r2SCAN gives WFeSn (space group F-43m) a calculated E_gap of 0.40 eV.
r2SCAN gives hexagonal Ta3B2S2 (space group No. 187) an average volume per atom of 12.8 A^3/atom.
r2SCAN+rVV10, harmonic gives monoclinic rubidium silver gold selenide RbAgAu2Se2 (space group No. 12) (element: Rb) a r2SCAN+vdW rms vibrational amplitude of Rb per Cartesian direction at 298 K of 0.191 angstrom.
r2SCAN predicts that orthorhombic CdSiSe2S (space group No. 20) has an electronic part of the relative permittivity at the r²SCAN level of 5.37.
r2SCAN+rVV10 predicts that monoclinic sodium lead bromide NaPb2Br5 (space group No. 15) has a ΔEf of -1.23 eV atom⁻¹.
PBEsol predicts that hexagonal Sr-Pd-Cu compound SrPd3Cu2 (space group No. 191) has a density of 8.68 g/cc and a DOS(EF) of 0.41 per eV per atom.
r2SCAN+rVV10 predicts that tetragonal silver gallium bromide AgGaBr4 (space group No. 88) has an average volume per atom of 30.3 A^3/atom.
PBEsol, quasi-harmonic to first order gives cubic zinc aluminum antimonide ZnAl3Sb4 (space group No. 215) an αL (directional mean, 300 K, PBEsol) of 4.4 ppm/K, a linear thermal expansivity α averaged from 300 K to 1000 K using the PBEsol functional of 5.1 ppm/K and a PBEsol Grüneisen parameter γ at room temperature of 0.49.